Computed values

With r2SCAN meta-GGA, we obtain for Ac2GeMgO6 in P4/mmm an electron mass (in the ab plane) of 0.49 m_e and an electron mass (along c) of 0.47 m_e.
With r²SCAN+U, we obtain for Cr2IO4P in P21/c an electron mass (at 14° from the normal to the ab plane) of 2.3 m_e.
With r²SCAN+rVV10, we obtain for Br6Fr2Pu in P-3m1 an electron mass (along c) of 8.1 m_e.
Calculations on K3CeAc2O6 in C2/m with r²SCAN+U yield an electron mass (at 5° from the normal to the bc plane) of 0.47 m_e and an electron mass (across that direction) of 0.48 m_e.
Calculations on Na3NdTm2Se6 in C2/m with r²SCAN+rVV10 yield an electron mass (along a) of 0.45 m_e, an electron mass (along b) of 0.45 m_e and an electron mass (normal to the ab plane) of 0.66 m_e.
Calculations on S5SbSe in P1 with r²SCAN+rVV10 yield an electron mass (at 4° from a) of 0.57 m_e, an electron mass (at 15° from c) of 0.70 m_e and an electron mass (at 8° from the normal to the ac plane) of 12 m_e.
Calculations on C8H11NO3S2 in P-1 with r²SCAN+rVV10 yield an electron mass (at 4° from a) of 1.7 m_e, an electron mass (at 17° from b) of 16 m_e and an electron mass (at 6° from the normal to the ab plane) of 43 m_e.
Calculations on Br2Cl2Cs2Pd in Cmmm with r²SCAN+rVV10 yield an electron mass (along a) of 0.70 m_e, an electron mass (along b) of 0.95 m_e and an electron mass (along c) of 39 m_e.
Calculations on CdCu2S2Se2Si in C2 with r2SCAN meta-GGA yield an electron mass (at 11° from the normal to the ab plane) of 0.17 m_e, an electron mass (along b) of 0.17 m_e and an electron mass (at 11° from a) of 0.19 m_e.
Calculations on As4Ca2CeHf in P2/m with r2SCAN meta-GGA yield an electron mass (along b) of 0.36 m_e, an electron mass (at 4° from [101]) of 0.55 m_e and an electron mass (at 5° from [10−1]) of 3.0 m_e.
With r2SCAN meta-GGA, we obtain for MgO6Ti2Zn in C2/c an electron mass (at 6° from c) of 1.3 m_e, an electron mass (at 6° from the normal to the bc plane) of 10 m_e and an electron mass (along b) of 44 m_e.
With r2SCAN meta-GGA, we obtain for K5CuO2(CO3) in Aem2 an electron mass (along a) of 0.90 m_e, an electron mass (along c) of 1.7 m_e and an electron mass (along b) of 2.8 m_e.
With r²SCAN+U, we obtain for Br7Cs4U in C2/m an electron mass (along b) of 0.80 m_e, an electron mass (along a) of 4.9 m_e and an electron mass (normal to the ab plane) of 34 m_e.
Calculations on B6CdH12N4O10 in Fdd2 with r²SCAN+rVV10 yield an electron mass (along c) of 0.54 m_e, an electron mass (along b) of 0.58 m_e and an electron mass (along a) of 0.61 m_e.
Calculations on MgO2Zn in R-3m with r2SCAN meta-GGA yield an electron mass (in the ab plane) of 0.31 m_e and an electron mass (along c) of 0.30 m_e.
With r²SCAN+rVV10, we obtain for BrH2Np in R-3m an electron mass (in the ab plane) of 7.1 m_e and an electron mass (along c) of 18 m_e.
Calculations on Li4MnO6Sb in C2 with r²SCAN+U yield an electron mass (at 4° from a) of 6.9 m_e, an electron mass (at 4° from the normal to the ab plane) of 10 m_e and an electron mass (along b) of 12 m_e.
Calculations on Ba3IrLiO6 in C2/c with r2SCAN meta-GGA yield an electron mass (normal to the ab plane) of 8.7 m_e, an electron mass (along b) of 11 m_e and an electron mass (along a) of 24 m_e.
Calculations on ErNa3O8V2 in P21/c with r2SCAN meta-GGA yield an electron mass (along a) of 2.1 m_e, an electron mass (along b) of 2.2 m_e and an electron mass (normal to the ab plane) of 4.2 m_e.
With r²SCAN+rVV10, we obtain for LaSTeTl in R-3m an electron mass (in the ab plane) of 1.6 m_e and an electron mass (along c) of 2.6 m_e.
With r²SCAN+rVV10, we obtain for S4Sr2V in Pnn2 an electron mass (along b) of 4.8 m_e, an electron mass (along a) of 6.4 m_e and an electron mass (along c) of 13 m_e.
With r2SCAN meta-GGA, we obtain for MgAl2S4 in I-4 an electron mass (in the ab plane) of 0.43 m_e and an electron mass (along c) of 0.53 m_e.
With r²SCAN+rVV10, we obtain for Cs2NpS6Sr2 in C2/m an electron mass (along b) of 2.1 m_e, an electron mass (at 8° from the normal to the bc plane) of 4.9 m_e and an electron mass (at 8° from c) of 11 m_e.
With r²SCAN+rVV10, we obtain for AlBrO in Pca21 an electron mass (along c) of 0.40 m_e, an electron mass (along b) of 0.43 m_e and an electron mass (along a) of 0.43 m_e.